{"formula": "chlorine-functionalized SiO2(101) in the α-cristobalite phase with 4.9 Cl per nm²", "case": "methoxo(methyl)bis(methylcyclopentadienyl)hafnium adsorbed, cell footprint 1.63 nm²", "xc": "r2SCAN+rVV10", "shortest distance from the molecule's H to the surface's Cl [Å]": 2.85, "net Bader charge of the adsorbed molecule [e]": 0.01}
{"formula": "O-MoCl4*-bearing amorphous WO3 surface (4.1 OH per nm², representing native WOx) formed by O-H* + MoCl5 → O-MoCl4* + HCl", "case": "H2 adsorbed, cell footprint 1.46 nm²", "xc": "r2SCAN+rVV10", "remark": "one patch of a glass that a learned potential made; the precursor's own reaction is doubtful", "shortest distance from the molecule's H to the surface's Cl [Å]": 3.25, "net Bader charge of the adsorbed molecule [e]": 0.00}